DFT results

* SnBa15O4F24 (space group Cm): PBE0 cell volume per atom 21.6 Å3/atom
* Sr3Te4 (space group C2/m): r2SCAN+rVV10 highest magnetic moment on any atom 0.58 μB, magnetization 0.00 T, magnetic energy difference ΔE = E_other − EFM (lowest-energy other order) -5 meV per magnetic atom
* In2GeTe (space group I-42d): HSEsol calculated VBM–CBM gap 0.48 eV
* PrBa2SbO6 (space group R-3): DFT (r2SCAN) (remark: 4f moments left out) magnetization M 0.00 μB/atom
* Ga2ZnSc3 (10-18) surface (space group P-3m1): DFT (r2SCAN) E_surf 1.43 J m⁻²
* PdSrBa2 (0 1 0) surface (space group Pnma): DFT (r2SCAN) work function Φ 2.37 eV
* Y4Se7 (space group P-42m): optB86b-vdW calculated VBM–CBM gap 0.00 eV
* BeZnO2 (space group Pna2_1): DD-r2SCANH with spin-orbit coupling excess of the smallest direct bandgap over the fundamental bandgap at the DD-r2SCANH level 0.00 eV
* AlMg3Sr2 (space group P6_3/mmc): r2SCAN+rVV10 bulk modulus 32 GPa
* Zr7Sr2O16 (space group R-3), gallium interstitial (Ga(i)): the study of a defect (r2SCAN, against HSE06's band edges) defect formation energy E_f (EF at midgap, most favorable chemical potentials) 1.65 eV, midgap interstitial formation energy E_form relative to the elemental phase 1.65 eV
* Heusler SnVCo2: DFT (r2SCAN) theoretical density 8.95 g cm⁻³, decomposition energy (negative if stable) -2 meV per atom, cohesive energy 4.43 eV per atom, density of states at the Fermi level 0.91 per eV per atom
* cubic spinel Cr2CdO4, neutral vacancy on the chromium sublattice (V(Cr)), at the Cr-rich extreme: DFT (r2SCAN) formation enthalpy 6.28 eV
* Zr2TiO6 (space group P21/c): DFT (r2SCAN) formation energy from the elements -3.56 eV per atom
* FeAl24B7N32 (space group P1): DFT (r2SCAN) theoretical density 3.27 g cm⁻³, decomposition energy (negative if stable) 204 meV per atom, cohesive energy 5.82 eV per atom
* GaNb4B (1 0 2) surface (space group P4/mcc): DFT (r2SCAN) E_surf 2.56 J m⁻²
* NiCuSe2 (1 0 -1) surface (space group P-1): DFT (r2SCAN) E_surf 0.44 J m⁻²
* AlB2-type MnB2, double counting: fixed, kelvin: 600: r2SCAN+DMFT at 600 K with a fixed double counting, paramagnetic band gap of the paramagnetic state from DMFT 0.0 eV, max. local √⟨m_z²⟩ (DMFT) 2.38 μB; vs measured: MnB2 (P6/mmm): band gap 0 eV (a metal, no gap)
* Sr3CoC3N3 (space group P6_3/m): r2SCAN+rVV10 theoretical density 3.82 g cm⁻³, decomposition energy (negative if stable) -87 meV per atom, cohesive energy 5.59 eV per atom
* 2H-SiC (space group P63mc), start: r²SCAN: GW (G0W0 from r2SCAN) calculated VBM–CBM gap 3.51 eV; vs measured: band gap 3.2 eV (2H)
* AlFe47Ge16 (space group I4/mmm): DFT (r2SCAN) formation energy from the elements -0.07 eV per atom
* Cr2FeLi3O6 (space group C2/m): hybrid DFT (HSE06) calculated VBM–CBM gap 2.69 eV
* GaInMgTe4 (space group I-4): r2SCAN+rVV10 cell volume per atom 33.4 Å3/atom
* KSr2Si3O9H (space group P-1): TASK calculated Eg^dir − Eg (TASK) 0.01 eV
* Be16Zn16OTe31 (1 0 0) surface (space group Imm2): DFT (r2SCAN) E_surf 0.38 J m⁻²